First-principles data

With HSE06 on r²SCAN geometries, we obtain for an O atom (bonded to 2 In and 2 Ga at 1.91 to 2.42 Å) in amorphous InGaZnO₄ generated with a cooling rate of 3 K/ps (quenched, defect-free, sample ID 3) (remark: such values missed their lab check; a learned potential made the glass) a quadrupole coupling C_Q of ¹⁷O of -4.08 MHz.